At the hybrid DFT (HSE06) level, the (100) surface plane of Sc5Co2In4 intermetallic [Pbam, orthorhombic] (thickness t = 7.5 Å) (remark: doubtful: it includes the strain energy of another functional's geometry) shows a surface energy of 1.3 J/m².
At the DFT (PBEsol) level, the (101) surface of ZrTa2Al4 [I4/mmm] (8.4 Å film) shows a surface energy of 2.1 J/m².
At the DFT (PBEsol) level, Bi2InS4Cl(010) [C2/m, monoclinic] (thickness t = 7.8 Å) shows a surface energy of 0.4 J/m².
At the HISS level, Ti3SiC(001) [Pnma, orthorhombic] (thickness t = 11.8 Å) (remark: doubtful: it includes the strain energy of another functional's geometry) shows a surface energy of 2.7 J/m².